{"compound": "zinc blende indium phosphide", "space_group": "F-43m", "system": "H_i-H_i pair, charge 0, D2d symmetry, local vibrational mode: the 3rd highest of 3, mainly a rattling of the whole H2 molecule", "method": "r²SCAN", "harmonic isotopic wavenumber shift for H → D substitution at both H sites of the defect [cm⁻¹]": -151.7, "ratio of harmonic wavenumbers before and after replacing both H atoms in the defect with deuterium": 1.380}
{"compound": "wurtzite gallium nitride", "system": "B_Ga-Sc_Ga pair, charge +1, Cs symmetry, local vibrational mode: the highest of 8, mainly a stretch of N-B", "method": "r²SCAN", "isotopic shift Δν in the harmonic approximation (¹⁰B relative to ¹¹B at the B atom of the defect) [cm⁻¹]": 32.9, "harmonic wavenumber shift Δν for ¹⁵N-for-¹⁴N substitution at one nitrogen atom 1.49 Å from the defect's boron [cm⁻¹]": -8.6}
{"compound": "zinc blende gallium arsenide", "space_group": "F-43m", "system": "B_Ga-H_i pair, charge +1, Cs symmetry, local vibrational mode: the highest of 6, mainly a stretch of As-H", "method": "r²SCAN", "remark": "the structure may be metastable in r2SCAN; rough, as the stretch pulls hard on its neighbours", "Δω_harm (H→D at the defect) [cm⁻¹]": -582.2, "H/D wavenumber ratio in the harmonic approximation on deuteration of the defect": 1.407}